{"formula": "Fe2Pt5Ni3", "sg": "P4/mmm", "case": "(110) surface, 7.6 Å film", "xc": "DFT-r2SCAN", "electron work function [eV]": 5.08}
{"formula": "211 MAX phase AlTa2C(10-10) slab", "case": "10.6 Å slab", "xc": "DFT-HSE06", "electron work function [eV]": 4.21}
{"formula": "marcasite-type RuN2(0 0 1) slab", "case": "6.7 Å slab", "xc": "DFT-r2SCAN", "electron work function [eV]": 3.90}
{"formula": "Zr3CoBi", "sg": "P21/m", "case": "(010) surface, 7.9 Å film", "xc": "DFT-HSE06", "electron work function [eV]": 3.59}
{"formula": "Zn5Ag4(1 0 0) slab", "sg": "I4/mmm, no. 139", "case": "12.4 Å slab", "xc": "r2SCAN+SOC", "electron work function [eV]": 4.17}
{"formula": "GePbC", "sg": "P-3m1", "case": "(11-20) surface, 5.8 Å film", "xc": "DFT (LDA)", "electron work function [eV]": 4.83}
{"formula": "BaZnBiSb", "sg": "I4/mmm", "case": "(100) surface, 6.8 Å film", "xc": "HISS", "electron work function [eV]": 3.83}
{"formula": "Mo2Ta5(1 0 0) slab", "sg": "I4/mmm, no. 139", "case": "4.8 Å slab", "xc": "r2SCAN+SOC", "electron work function [eV]": 3.72}
{"formula": "Ga2Mg4Sr(1 0 0) slab", "sg": "Cmmm, no. 65", "case": "4.5 Å slab", "xc": "optB88-vdW", "electron work function [eV]": 3.28}
{"formula": "AgTi2(1 0 1) slab", "sg": "I4/mmm, no. 139", "case": "14.1 Å slab", "xc": "DFT-HSE06", "electron work function [eV]": 3.21}
{"formula": "Hf2S3Te", "case": "neutral Hf vacancy (4-fold site) in a sheet, 36-atom cell", "xc": "DFT-PBEsol", "remark": "doubtful: this method may have relaxed the cell to another structure than the given one", "electron work function [eV]": 5.71}
{"formula": "CrMo8W2(1 0 0) slab", "sg": "C2/m, no. 12", "case": "7.6 Å slab", "xc": "MS1", "electron work function [eV]": 4.21}
{"formula": "W2NbGe2Si4(1 1 0) slab", "sg": "I4mm, no. 107", "case": "9.2 Å slab", "xc": "optB86b-vdW", "electron work function [eV]": 4.47}
{"formula": "RuYO4(0 0 1) slab", "sg": "P21/c, no. 14", "case": "7.2 Å slab", "xc": "DFT-PBEsol", "electron work function [eV]": 4.60}
{"formula": "CrWB(1 0 0) slab", "sg": "Immm, no. 71", "case": "7.6 Å slab", "xc": "TASK", "electron work function [eV]": 4.08}
{"formula": "IrLaGeN", "case": "(100) surface slab, slab thickness of about 10 Å, indexed in the ordered cell, Ir atoms nearest the surface replaced with Pd", "xc": "DFT-r2SCAN", "electron work function [eV]": 2.90}
{"formula": "ZnCoLa(10-10) slab", "sg": "P-62m, no. 189", "case": "18.2 Å slab", "xc": "DFT-PBEsol", "electron work function [eV]": 2.76}
{"formula": "Au3Ba4(0001) slab", "sg": "R-3m, no. 166", "case": "9.1 Å slab", "xc": "DFT-HSE06", "electron work function [eV]": 2.20}
{"formula": "Ti5Pd3", "sg": "P4/mmm", "case": "(110) surface, 4.1 Å film", "xc": "DFT-r2SCAN", "electron work function [eV]": 3.77}
{"formula": "BaGa2Ge2", "sg": "I4/mmm", "case": "(100) surface, 4.5 Å film", "xc": "DFT-r2SCAN", "electron work function [eV]": 3.58}
{"formula": "PdTa(1 1 0) slab", "sg": "P4/mmm, no. 123", "case": "9.8 Å slab", "xc": "DFT-PBEsol", "electron work function [eV]": 4.37}
{"formula": "CuYP(11-20) slab", "sg": "P-6m2, no. 187", "case": "11.7 Å slab", "xc": "DFT-HSE06", "electron work function [eV]": 3.82}
{"formula": "SnGaZr4C2(11-20) slab", "sg": "P-6m2, no. 187", "case": "6.6 Å slab", "xc": "DFT-r2SCAN", "electron work function [eV]": 3.09}
{"formula": "Al2Ni3Co2(1 0 0) slab", "sg": "C2/m, no. 12", "case": "11.2 Å slab", "xc": "AM05", "electron work function [eV]": 4.08}
{"formula": "YPdAs2", "sg": "P4/nmm", "case": "(101) surface, 11.1 Å film", "xc": "BLYP", "electron work function [eV]": 4.16}
{"formula": "Ba5Sr4", "sg": "I4/mmm", "case": "(100) surface, 7.2 Å film", "xc": "DFT-r2SCAN", "electron work function [eV]": 2.43}
{"formula": "Nb2RuAl3", "sg": "P63/mmc", "case": "(10-10) surface, 8.9 Å film", "xc": "optB88-vdW", "electron work function [eV]": 3.93}
{"formula": "AlPd2Pt(1 0 1) slab", "sg": "I4/mcm, no. 140", "case": "6.7 Å slab", "xc": "mBEEF", "electron work function [eV]": 5.06}
{"formula": "Zr2Nb", "sg": "P4/nmm", "case": "(001) surface, 11.3 Å film", "xc": "optB88-vdW", "electron work function [eV]": 3.54}
{"formula": "Zn2Al7", "sg": "P-31m", "case": "(10-10) surface, 16.9 Å film", "xc": "HISS", "electron work function [eV]": 4.06}
{"formula": "LaRu2GeP", "sg": "I4mm", "case": "(100) surface, 8.3 Å film", "xc": "DFT-r2SCAN", "electron work function [eV]": 4.02}
{"formula": "LaC8(10-11) slab", "sg": "P6/mmm, no. 191", "case": "9.5 Å slab", "xc": "DFT-r2SCAN", "electron work function [eV]": 1.83}